First-principles data

When ZrFeNi3Pd in R3m, No. 160 is calculated with PBEsol, the calculated band gap is 0.0 eV.
We ran HISS+SOC on Ba4P2O in Cmce, No. 64 and found that its calculated band gap is 1.8 eV.
When Pd4Au3 in Immm, No. 71 is calculated with HISS, the calculated band gap is 0.0 eV.
We ran HISS on a (101)-oriented Pd5Ni surface in P4/mmm, No. 123 (10.6 Å slab) and found that its calculated band gap is 0.0 eV.
When a (100)-oriented Ni5In surface in Cmmm, No. 65 (5.5 Å slab) is calculated with AM05, the calculated band gap is 0.0 eV.
We ran HSE06 on a (11-20)-oriented LuBiO2 surface in R-3m, No. 166 (5.1 Å slab) (remark: doubtful) and found that its calculated band gap is 0.2 eV.
We ran optB86b-vdW on Re3CdGe2 in P6/mmm, No. 191 and found that its calculated band gap is 0.0 eV.
When Ga8Sb7P in P3m1, No. 156 is calculated with LDA, the calculated band gap is 0.0 eV.